{"compound": "aluminum on hafnium's site in a stack of monoclinic HfO2(001) sandwiched between TiN(111) electrodes", "system": "in m-HfO2, 3.1 Å from the outermost atomic plane of the electrode at interface 1, coordinated by 6 O, 6.3×10¹³ cm⁻²", "method": "DFT-PBEsol", "remark": "one site in one model", "number of electrons transferred from the defect to the electrode (Bader)": -0.19, "Bader effective charge of the Al atom (negative = electrons gained) [e]": 2.53}
{"compound": "interstitial F in a stack of orthorhombic Hf0.5Zr0.5O2 between TiN(111) electrodes with 5.6 more O per nm²", "system": "interface 1, 2.4 Å from the electrode's surface plane, 6.3×10¹³ /cm²", "method": "DFT-HSE06", "remark": "one site in one model; run without spin", "number of electrons transferred from the defect to the electrode (Bader)": -0.39, "Bader effective charge of the F atom (negative = electrons gained) [e]": -0.82}
{"compound": "interstitial O in a heterostructure of monoclinic ZrO2(010) between TiN(001) electrodes", "system": "interface 1, 2.0 Å from the electrode's surface plane, 9.2×10¹³ /cm²", "method": "DFT-PBEsol", "remark": "one site in one model; the defect moves or rebonds away from this site", "number of electrons transferred from the defect to the electrode (Bader)": -0.68, "Bader effective charge of the O atom (negative = electrons gained) [e]": -1.30}
{"compound": "Al_Hf in the W(110)/m-HfO2(010)/W(110) stack", "system": "3.0 Å from the electrode's outermost atomic layer at interface 1, bonded to 5 O, 9.4×10¹³ cm⁻²", "method": "DFT-r2SCAN", "remark": "one site in one model", "number of electrons transferred from the defect to the electrode (Bader)": -0.49, "distance from the Al atom to its nearest bonded neighbour, O [Å]": 1.82, "Bader effective charge of the Al atom (negative = electrons gained) [e]": 2.58}
{"compound": "O_i in an Mo(110)/a-Al2O3/Mo(110) stack", "system": "interface 1, 2.1 Å from the electrode's surface plane, 8.9×10¹³ /cm²", "method": "DFT-HSE06", "remark": "one site in one model", "number of electrons transferred from the defect to the electrode (Bader)": -0.61, "Bader effective charge of the O atom (negative = electrons gained) [e]": -1.65}
{"compound": "interstitial F in a stack of orthorhombic Hf0.5Zr0.5O2 between W(001) electrodes with 6.0 more O per nm²", "system": "2.5 Å from the electrode's outer plane at interface 1, 7.5×10¹³ per cm²", "method": "DFT-PBEsol", "remark": "one site in one model; the defect moves or rebonds away from this site", "number of electrons transferred from the defect to the electrode (Bader)": -0.52, "Bader effective charge of the F atom (negative = electrons gained) [e]": -0.77}
{"compound": "interstitial Cl in a stack of amorphous SiO2 sandwiched between Ru(0001) electrodes, with an excess of 1.1 O per nm²", "system": "interface 1, 1.9 Å from the electrode's surface plane, 10.5×10¹³ /cm²", "method": "DFT-HSE06", "remark": "one site in one model; run without spin", "number of electrons transferred from the defect to the electrode (Bader)": -0.47, "Bader effective charge of the Cl atom (negative = electrons gained) [e]": -0.46}